r2SCAN+U gives Ba4Ni4MoO3(PO4)(P2O7)3 in P1 a ΔE_f of -2.54 eV atom⁻¹.
DFT (r2SCAN) predicts that the (110) face of tetragonal CaNiGe3 (calcium nickel germanide) in No. 107 (no spin) has a surface energy per unit area of 0.95 J m⁻².
a search for hops corrected in HSE06 (with a learned potential, which alone relaxed some or all structures) predicts that rhombohedral MgNiTi2O6 (magnesium nickel titanium oxide) in No. 146 (remark: here with no correction for the supercell's size) has an activation energy for oxygen migration by the vacancy mechanism along the most favourable path, calculated with HSE06 of 0.98 eV.
DFT (r2SCAN) gives the (211) face of triclinic BiHf7O16 (bismuth hafnium oxide) in No. 1 (remark: may be polar) a surface energy per unit area of 1.18 J m⁻².